Calculated properties

Crystal  System  Theory  Remark  Result
adsorbed MoHO₂F on Mo(110)  -  rev-vdW-DF2  this method missed its lab check  formation energy ΔEf with respect to solid molybdenum and gaseous HF, H₂O and H₂ -3.95 eV
a-SiO₂  reaction Si-O + H2O → Si-OH + H-O of one molecule with one Si-O bond, reacted configuration for one typical 1.63 Å bond, starting first shell of attacked Si: 4 O, of departing O: 2 Si, starting angle at O 126°  r2SCAN+rVV10  a learned potential made the glass  internuclear distance r between the attacked silicon and the leaving oxygen 3.34 angstrom; d(Si–O) between the attacked atom and the O from the molecule 1.64 angstrom; interatomic distance between the reacting molecule's O and the migrating H 1.64 angstrom; leaving O–transferred H separation 0.98 angstrom
gas-phase dissociative electron attachment e⁻ + SH(NMe2) → S(NMe2)⁻ + H  -  ωB97M-V//ωB97X-D3(BJ)  not checked against measurements  thermochemical threshold Eth(0 K) 1.76 eV
oxidation of the Ge–Si bond in the SiGe cluster model GeH₂(SiH₃)-SiH₃ by HOCl in aqueous solution  one-step oxidation, [etchant] = 1 M, 3 extra explicit H2O  ωB97M-V/SMD//B3LYP-D4  this method missed its lab check; the change with temperature is unreliable; ωB97M-V's barriers for Ge and SiGe are far above those from measured etch rates  Gibbs free energy of activation ΔG‡ at 80 °C for the greatest climb from the reactants or any previously reached minimum 113.0 kJ mol⁻¹; log10 of the Eyring rate constant per bond (s⁻¹) at 80 °C and 1 M etchant -3.8
a-InGaZnO₄ obtained at a quenching rate of 270 K ps⁻¹  O atom (bonded to 1 In, 1 Ga and 1 Zn; 3.29 Å from the defect) at interstitial H (charge +1; as a hydroxyl; nearest metals Ga at 2.6 Å, Zn at 2.7 Å, In at 2.7 Å, In at 3.0 Å and In at 3.0 Å)  LAK on r2SCAN geometries  such values missed their lab check; a learned potential made the glass; includes a lasting rearrangement of the glass  ¹⁷O NMR quadrupolar coupling parameter C_Q 3.17 MHz
gaseous Sr(C5Me5)2(thf)2  from the crystal with space group C2/c, 4 formula units per primitive cell  rev-vdW-DF2  -  magnitude of the molecular dipole 7.96 D; average strontium–oxygen bond length 2.616 angstrom; average strontium–carbon bond length 2.831 angstrom
pair of neutral N and Ge atoms in vacuum  lowest electronic state found, relative to the separated-atom limit  scalar-relativistic Hartree-Fock  not checked against measurements  pair interaction energy at an interatomic distance of 0.125 Å 10636.6 eV; pair interaction energy at an interatomic distance of 0.15 Å 7656.8 eV; pair interaction energy at an interatomic distance of 0.2 Å 4349.7 eV; pair interaction energy at an interatomic distance of 0.25 Å 2734.0 eV; pair interaction energy at an interatomic distance of 0.3 Å 1856.3 eV; pair interaction energy at an interatomic distance of 0.35 Å 1289.1 eV
the reaction SiCl2F2* → SiClF2* + Cl* on Si-terminated tetragonal WSi2(112)  -  RPBE//rev-vdW-DF2  the saddle is mainly another motion than the bond's breaking; the reactant is unbound in this method, so this means little  ETS − EIS, with the adsorbed reactant as initial state 0.66 eV
two-dimensional MoS₂ monolayer  one impact of a neutral 25 eV He atom, incident along the normal, aimed at a point 0.1 Å from the highest Mo atom, on a line that passes 1.77 Å from S at the top and 1.80 Å from S at the top, slab at 0 K, depths below the host's highest atom, negative above it  r2SCAN molecular dynamics  one trajectory, not a mean  slab kinetic energy at 12.5 fs 2.93 eV; slab kinetic energy at 14.9 fs 3.29 eV; slab kinetic energy at 17.1 fs 3.21 eV; slab kinetic energy at 19.1 fs 2.95 eV; slab kinetic energy at 21.2 fs 2.63 eV; slab kinetic energy at 64.7 fs 1.90 eV
amorphous indium gallium zinc oxide with an atomic ratio of In:Ga:Zn = 1:1:2  O atom (bonded to 2 In, 1 Ga and 1 Zn at 1.87 to 2.44 Å), melt-quench model no. 5, without defects  LAK on r2SCAN geometries  such values missed their lab check; a learned potential made the glass  ¹⁷O NMR quadrupolar coupling parameter C_Q 4.54 MHz
TiSi₂(001) (Strukturbericht C54, clean surface)  C atom (bonded to 3 H and C; one of 2 alike) of intact adsorbed ZnEt2, at a coverage of 0.64/nm²  r2SCAN ΔSCF on r2SCAN+rVV10 geometries  not checked against measurements; the thin slab distorts; the surface is metastable, as it has a lower form  C 1s binding energy shift relative to C bonded to 3 H and C in gas-phase diethylzinc, after adding the work function of the adsorbate-free surface -1.65 eV; initial-state part of the C 1s shift (relative to C bonded to 3 H and C in gaseous ZnEt2, after adding the adsorbate-free surface's work function) 0.30 eV; final-state (screening) part of the C 1s shift (relative to C bonded to 3 H and C in gaseous ZnEt2, after adding the adsorbate-free surface's work function) -1.95 eV
Pca2₁ Hf₀.₅Zr₀.₅O₂ with 6.25% Mn on cation sites, compensated by vacancies on 3.12% of O sites  mechanically free, single Hf₁₅Zr₁₅Mn₂O₆₂ SQS, monodomain, long axis as 1, polarization as 3, sign of P taken from the fluorite reference  LDA  not checked against measurements  piezoelectric modulus e33 -1.35 C/m²; piezoelectric modulus e31 -0.93 C/m²; piezoelectric modulus e32 -1.45 C/m²; piezoelectric modulus e15 -0.10 C/m²; piezoelectric modulus e24 0.67 C/m²